Computed values

crystal  system  method  result
orthorhombic antipolar HfO2 (space group No. 61, Pbca) containing titanium on 6.25% of its cation sites  epitaxially strained to the (111) plane of the polar phase at +1% biaxial strain, in its own lowest-energy orientation, single Hf30Ti2O64 SQS  r²SCAN+rVV10  mean Bader charge of Ti 2.36 e; mean Bader charge of Hf 2.73 e; mean Bader charge of O -1.35 e
orthorhombic antipolar ZrO2 (space group No. 61, Pbca) containing titanium on 6.25% of its cation sites  epitaxially strained to the (001) plane of the polar phase at 0% biaxial strain, in its own lowest-energy orientation, single Zr30Ti2O64 SQS  r²SCAN+rVV10  mean Bader charge of Ti 2.36 e; mean Bader charge of Zr 2.69 e; mean Bader charge of O -1.33 e
orthorhombic antipolar Hf0.5Zr0.5O2 (space group No. 61, Pbca) containing titanium on 6.25% of its cation sites  epitaxially strained to the (111) plane of the polar phase at +3% biaxial strain, in its own lowest-energy orientation, single Hf15Zr15Ti2O64 SQS  r²SCAN+rVV10  mean Bader charge of Ti 2.35 e; mean Bader charge of Hf 2.73 e; mean Bader charge of Zr 2.69 e; mean Bader charge of O -1.34 e